First-principles data

Formula, Case, Theory, Remark, Result
the transition state for diffusion of Cl into the Cu(100) surface, "1.7 Cl atoms/nm², between its most stable site on the surface and that 2.15 to 4.3 Å deep", rev-vdW-DF2, the saddle leads to a state with a displaced host atom, vibrational frequency of Cl in the fixed host (lower of two modes across the path) 307 cm⁻¹; vibrational frequency of Cl in the fixed host (higher of two modes across the path) 309 cm⁻¹
an extra Cl atom in amorphous TaC, "in one cell, at the most stable site, with nearby atoms Ta 2.44, Ta 2.56, Ta 2.64, C 2.69 Å away", r2SCAN meta-GGA, "a most stable site has a host atom moved to another place, and a lower one may have been missed; a learned potential made the glass", vibrational frequency of Cl in the fixed host (lowest of three modes) 154 cm⁻¹; vibrational frequency of Cl in the fixed host (middle of three modes) 239 cm⁻¹; vibrational frequency of Cl in the fixed host (highest of three modes) 320 cm⁻¹